Calculated properties

Q: What does r²SCAN+rVV10 give for AgCdCsTe$_2$ [P2$_1$/c]?
A: The formation energy from the elements is -0.7 eV atom⁻¹.

Task: estimate the r²SCAN, for the best-conducting or the mean polarisation result for AuCaZn [Pnma] (wavelength: 633, thickness: 10).
Answer: lowest plasmon resonance energy (max-conductivity or avg. polarization) 8.30 eV

Task: estimate the PBEsol result for Mg2Ag2In [R3m] (wavelength: 300, thickness: 10).
Answer: minimum plasma energy over polarizations 6.03 eV, ω$_p$,mid/ω$_p$,max (principal values) 1, spectral reflectance at 300 nm 79 %, −ε$_1$/ε$_2$ at 300 nm 2.82, color coordinate L* 91 and a* (CIE 1976 L*a*b*) -1

Task: estimate the r²SCAN result for NiSSi [Pca2$_1$].
Answer: atomic volume 14 Å³/atom

Q: What does r²SCAN+D4 give for ClCuSe$_2$ [P2$_1$/c]?
A: The formation energy from the elements is -0.4 eV atom⁻¹.

Q: What does r²SCAN+rVV10 give for Lu$_2$Se$_4$Zn [Fd-3m]?
A: The net magnetization is 0.0 μ_B/atom.

Q: What does r²SCAN give for Ge$_2$TlY$_2$ [P4/mbm]?
A: The atomic volume is 24 Å³/atom.

Q: What does r²SCAN give for LaLuPbS$_4$ [Pnma] (remark: without LO-TO splitting)?
A: The highest phonon wavenumber at q = 0 (without LO–TO splitting) is 307 1/cm.

Task: estimate the r²SCAN result for FeLi$_3$MoO$_5$ [P1].
Answer: formation energy from the elements -2.1 eV atom⁻¹

Task: estimate the HSE06 result for Li$_4$Na$_5$S$_{12}$Ta$_3$ [I-42m].
Answer: net magnetization 0.0 μ_B/atom

Q: What does r²SCAN give for I$_2$Sn [Pmmn]?
A: The effective hole mass m$_h$* along the direction of largest mass is 1.11 mₑ, the splitting between the top two valence bands at the VBM is 0.11 eV, the minimum energy separation to the next conduction band for states near the CBM is 0.00 eV, the minimum energy spacing between the highest and second-highest valence bands near the band edge is 0.00 eV and the mean in-plane m$_e$* (r²SCAN) is 0.16 mₑ.

Task: estimate the r²SCAN, for the best-conducting or the mean polarisation result for L10 NiZn (wavelength: 633, thickness: 10).
Answer: lowest plasmon resonance energy (max-conductivity or avg. polarization) 13.28 eV

Task: estimate the rev-vdW-DF2 result for HLi$_2$ [P-3m1].
Answer: atomic volume 12 Å³/atom

Q: What does PBEsol give for P$_3$TeZr$_4$ [P-6m2]?
A: The net magnetization is 0.0 μ_B/atom.

Task: estimate the r²SCAN+rVV10 result for BrCl$_3$Pb$_2$ [Pn-3m].
Answer: density ρ 5.68 g/cm^3, energy relative to competing phases 58 meV per atom and cohesion energy 3.25 eV atom⁻¹

Q: What does r²SCAN give for Al$_4$C$_4$CaTh [P-3m1]?
A: The calculated band-gap energy is 0.0 eV.